First-principles data

At the PBEsol level, orthorhombic Ag4ZrY (space group Cmmm, no. 65) shows a bulk modulus B0 of 108 GPa.
According to BEEF-vdW, tetragonal GaAlY2O4S2 (space group I4mm, no. 107) has a bulk modulus B0 of 108 GPa.
According to HSE06, tetragonal ZnCuIr2 (space group P4mm, no. 99) has a bulk modulus B0 of 197 GPa.
At the HSE06 level, tetragonal ZnMnLa6N2 (space group I4/mmm, no. 139) (remark: doubtful) shows a bulk modulus B0 of 49 GPa.
At the PET-MAD-S 1.6 (machine-learned potential) level, hexagonal AuLiTe (space group P63mc, no. 186) shows a bulk modulus B0 of 53 GPa.
Measurements on RbI (Fm-3m) find a bulk modulus of 10.49 GPa (298 K, isothermal). At the PBEsol level, hexagonal RbI (rubidium iodide) (space group P63/mmc, no. 194) shows a bulk modulus B0 of 11 GPa.
At the PBEsol level, HfRhPdSn (space group F-43m) shows a bulk modulus B0 of 182 GPa.
According to PBEsol, Ta3W4Ti (space group Pmm2) has a bulk modulus B0 of 243 GPa.
According to PBEsol, VWSb4 (space group Cm) has a bulk modulus B0 of 114 GPa.
According to rVV10, In2Bi2Te5 (space group P-3m1) has a bulk modulus B0 of 37 GPa.
At the PBEsol level, CoPd2Ni3As3 (space group Amm2) shows a bulk modulus B0 of 187 GPa.
According to PET-OMAD-S (machine-learned potential), tetragonal WGeO4 (space group I41md, no. 109) has a bulk modulus B0 of 135 GPa.
At the PBEsol level, Co2FeGa (space group P4/mmm) shows a bulk modulus B0 of 209 GPa.
At the PBEsol+U+D4 level, trigonal Hg3Se2Te (space group P3m1, no. 156) shows a bulk modulus B0 of 51 GPa.
According to PBEsol, tetragonal SnPt4Ti4Si3 (space group I-42m, no. 121) has a bulk modulus B0 of 171 GPa.
According to PET-MAD-S 1.6 (machine-learned potential), tetragonal MgSrSi3 (space group I-4m2, no. 119) has a bulk modulus B0 of 58 GPa.
At the PET-OMAD-S (machine-learned potential) level, orthorhombic NbTa2AsSb2 (space group Amm2, no. 38) shows a bulk modulus B0 of 146 GPa.
According to PBEsol, PdNiCuAl (space group I-4m2) has a bulk modulus B0 of 184 GPa.
According to rVV10, Ir4S3OCl4 (space group P3m1) has a bulk modulus B0 of 45 GPa.
At the AM05 level, hexagonal MoZnN2 (space group P63/mmc, no. 194) shows a bulk modulus B0 of 277 GPa.
At the PET-OMat-S (machine-learned potential) level, Cs2Rb2AuBr3 (space group Cmmm) shows a bulk modulus B0 of 10 GPa.
At the rVV10 level, triclinic TiHf2Se4S2 (space group P-1, no. 2) shows a bulk modulus B0 of 37 GPa.
At the PBEsol level, rhombohedral Ni3IrY2 (space group R-3m, no. 166) shows a bulk modulus B0 of 154 GPa.
According to MACE-MPA-0 (machine-learned potential), tetragonal Al3CuNiRu (space group P4mm, no. 99) has a bulk modulus B0 of 159 GPa.